Calculated properties

## CoO8Ta2Zn2 (C2/c, #15)
r²SCAN+U results
n-type DOS effective mass: 5.1 m₀
effective density of states for electrons at room temperature: 2.9e+20 cm⁻³
energy of the next same-spin conduction band above the lowest conduction band: 0.00 eV
energy of the opposite-spin conduction band minimum above the CBM: 0.37 eV
effective hole mass: 6.2 m₀
DOS effective mass m*_DOS (holes): 3.4 m₀

## Ag2CaF8 (I422, #97)
DFT (r2SCAN) results
n-type DOS effective mass: 5.8 m₀
effective density of states for electrons at room temperature: 3.5e+20 cm⁻³
energy separation to the next conduction band: 0.06 eV
effective hole mass: 3.4 m₀
DOS effective mass m*_DOS (holes): 3.8 m₀
effective valence band density of states (300 K): 1.8e+20 cm⁻³

## HfP2O7 (P21/c)
DFT (r2SCAN) results
n-type DOS effective mass: 1.6 m₀
effective density of states for electrons at room temperature: 5.3e+19 cm⁻³
energy separation to the next conduction band: 0.01 eV
effective hole mass: 4.3 m₀
DOS effective mass m*_DOS (holes): 6.1 m₀
effective valence band density of states (300 K): 3.8e+20 cm⁻³

## double perovskite Ba2LiO6Re
DFT (r2SCAN) results
n-type DOS effective mass: 2.4 m₀
effective density of states for electrons at room temperature: 9.1e+19 cm⁻³
energy separation to the next conduction band: 0.84 eV
effective hole mass: 2.7 m₀
DOS effective mass m*_DOS (holes): 8.9 m₀
effective valence band density of states (300 K): 6.6e+20 cm⁻³

## La5V2O12 (C2)
r²SCAN+U results
n-type DOS effective mass: 8.1 m₀
effective density of states for electrons at room temperature: 5.8e+20 cm⁻³
energy of the next same-spin conduction band above the lowest conduction band: 0.01 eV
energy of the opposite-spin conduction band minimum above the CBM: 0.07 eV
effective hole mass: 5.9 m₀
DOS effective mass m*_DOS (holes): 5.0 m₀

## BeCl4Tl2 (P2_1/m, #11)
r²SCAN+rVV10 results
n-type DOS effective mass: 0.83 m₀
effective density of states for electrons at room temperature: 1.9e+19 cm⁻³
energy separation to the next conduction band: 0.08 eV
effective hole mass: 1.6 m₀
DOS effective mass m*_DOS (holes): 3.9 m₀
effective valence band density of states (300 K): 1.9e+20 cm⁻³

## C5H8FNO2 (P2_12_12_1, #19)
r²SCAN+rVV10 results
n-type DOS effective mass: 1.8 m₀
effective density of states for electrons at room temperature: 6.1e+19 cm⁻³
energy separation to the next conduction band: 0.14 eV
effective hole mass: 17 m₀
DOS effective mass m*_DOS (holes): 15 m₀
effective valence band density of states (300 K): 1.4e+21 cm⁻³

## Ge2O7Sr3 (I4/mmm, #139)
DFT (r2SCAN) results
n-type DOS effective mass: 0.40 m₀
effective density of states for electrons at room temperature: 6.4e+18 cm⁻³
energy separation to the next conduction band: 2.24 eV
effective hole mass: 2.7 m₀
DOS effective mass m*_DOS (holes): 4.9 m₀
effective valence band density of states (300 K): 2.7e+20 cm⁻³

## KCrZrS4 (Pm)
DFT (r2SCAN) results
n-type DOS effective mass: 2.9 m₀
effective density of states for electrons at room temperature: 1.2e+20 cm⁻³
energy of the next same-spin conduction band above the lowest conduction band: 0.04 eV
effective hole mass: 0.91 m₀
DOS effective mass m*_DOS (holes): 2.1 m₀
effective valence band density of states (300 K): 7.7e+19 cm⁻³

## RbZn2P3O10 (C2/c)
DFT (r2SCAN) results
n-type DOS effective mass: 0.54 m₀
effective density of states for electrons at room temperature: 9.9e+18 cm⁻³
energy separation to the next conduction band: 1.86 eV
effective hole mass: 40 m₀
DOS effective mass m*_DOS (holes): 27 m₀
effective valence band density of states (300 K): 3.6e+21 cm⁻³

## BrHIU (R3m, #160)
r²SCAN+rVV10 results
n-type DOS effective mass: 1.9 m₀
effective density of states for electrons at room temperature: 6.6e+19 cm⁻³
energy of the next same-spin conduction band above the lowest conduction band: 0.09 eV
effective hole mass: 20 m₀
DOS effective mass m*_DOS (holes): 14 m₀
effective valence band density of states (300 K): 1.4e+21 cm⁻³

## F6Fr2RbRu (Fm-3m, #225)
DFT (r2SCAN) results
n-type DOS effective mass: 6.1 m₀
effective density of states for electrons at room temperature: 3.8e+20 cm⁻³
energy of the next same-spin conduction band above the lowest conduction band: 1.72 eV
energy of the opposite-spin conduction band minimum above the CBM: 1.59 eV
effective hole mass: 37 m₀
DOS effective mass m*_DOS (holes): 25 m₀

## FO5SeSrV (Pbca, #61)
DFT (r2SCAN) results
n-type DOS effective mass: 33 m₀
effective density of states for electrons at room temperature: 4.7e+21 cm⁻³
energy separation to the next conduction band: 0.00 eV
effective hole mass: 3.6 m₀
DOS effective mass m*_DOS (holes): 3.2 m₀
effective valence band density of states (300 K): 1.4e+20 cm⁻³

## BaCdLaO6Ta (Cm, #8)
DFT (r2SCAN) results
n-type DOS effective mass: 3.9 m₀
effective density of states for electrons at room temperature: 2e+20 cm⁻³
energy separation to the next conduction band: 0.12 eV
effective hole mass: 1.3 m₀
DOS effective mass m*_DOS (holes): 2.5 m₀
effective valence band density of states (300 K): 9.8e+19 cm⁻³

## NbO4V (I4_1md, #109)
r²SCAN+U results
n-type DOS effective mass: 6.2 m₀
effective density of states for electrons at room temperature: 3.9e+20 cm⁻³
energy of the next same-spin conduction band above the lowest conduction band: 0.06 eV
energy of the opposite-spin conduction band minimum above the CBM: 0.45 eV
effective hole mass: 5.3 m₀
DOS effective mass m*_DOS (holes): 9.1 m₀

## Cl8Cu2TlZr (P-1, #2)
r²SCAN+rVV10 results
n-type DOS effective mass: 5.7 m₀
effective density of states for electrons at room temperature: 3.4e+20 cm⁻³
energy of the next same-spin conduction band above the lowest conduction band: 1.78 eV
effective hole mass: 6.6 m₀
DOS effective mass m*_DOS (holes): 6.5 m₀
effective valence band density of states (300 K): 4.2e+20 cm⁻³

## N4WZn3 (Pmn2_1, #31)
DFT (r2SCAN) results
n-type DOS effective mass: 1.4 m₀
effective density of states for electrons at room temperature: 4.1e+19 cm⁻³
energy separation to the next conduction band: 0.00 eV
effective hole mass: 1.6 m₀
DOS effective mass m*_DOS (holes): 1.5 m₀
effective valence band density of states (300 K): 4.4e+19 cm⁻³

## I4PdRb2 (P4/mmm, #123)
r²SCAN+rVV10 results
n-type DOS effective mass: 1.0 m₀
effective density of states for electrons at room temperature: 2.5e+19 cm⁻³
energy separation to the next conduction band: 3.99 eV
effective hole mass: 0.90 m₀
DOS effective mass m*_DOS (holes): 1.3 m₀
effective valence band density of states (300 K): 3.6e+19 cm⁻³

## NaNpTiO5 (C2/c)
DFT (r2SCAN) results
n-type DOS effective mass: 3.7 m₀
effective density of states for electrons at room temperature: 1.8e+20 cm⁻³
energy of the next same-spin conduction band above the lowest conduction band: 0.11 eV
energy of the opposite-spin conduction band minimum above the CBM: 0.66 eV
effective hole mass: 10 m₀
DOS effective mass m*_DOS (holes): 6.9 m₀

## BaF6SrV (P-31c, #163)
r²SCAN+U results
n-type DOS effective mass: 0.35 m₀
effective density of states for electrons at room temperature: 5.2e+18 cm⁻³
energy of the next same-spin conduction band above the lowest conduction band: 1.24 eV
energy of the opposite-spin conduction band minimum above the CBM: 0.17 eV
DOS effective mass m*_DOS (holes): 37 m₀
effective valence band density of states (300 K): 5.6e+21 cm⁻³

## BiLa3Te6 (Cmc2_1, #36)
r²SCAN+rVV10 results
n-type DOS effective mass: 0.60 m₀
effective density of states for electrons at room temperature: 1.2e+19 cm⁻³
energy separation to the next conduction band: 0.61 eV
effective hole mass: 0.58 m₀
DOS effective mass m*_DOS (holes): 1.5 m₀
effective valence band density of states (300 K): 4.6e+19 cm⁻³

## Br6Cs2Cu2Pb (C2/m, #12)
r²SCAN+rVV10 results
n-type DOS effective mass: 0.32 m₀
effective density of states for electrons at room temperature: 4.6e+18 cm⁻³
energy separation to the next conduction band: 1.47 eV
effective hole mass: 3.6 m₀
DOS effective mass m*_DOS (holes): 6.0 m₀
effective valence band density of states (300 K): 3.6e+20 cm⁻³

## Cl6SbTlZn (P312, #149)
r²SCAN+rVV10 results
n-type DOS effective mass: 2.2 m₀
effective density of states for electrons at room temperature: 8e+19 cm⁻³
energy separation to the next conduction band: 0.15 eV
effective hole mass: 2.4 m₀
DOS effective mass m*_DOS (holes): 2.3 m₀
effective valence band density of states (300 K): 8.9e+19 cm⁻³

## CoCsRhS3 (P2_1/m, #11)
DFT (r2SCAN) results
n-type DOS effective mass: 4.6 m₀
effective density of states for electrons at room temperature: 2.5e+20 cm⁻³
energy of the next same-spin conduction band above the lowest conduction band: 0.03 eV
effective hole mass: 5.5 m₀
DOS effective mass m*_DOS (holes): 8.0 m₀
effective valence band density of states (300 K): 5.7e+20 cm⁻³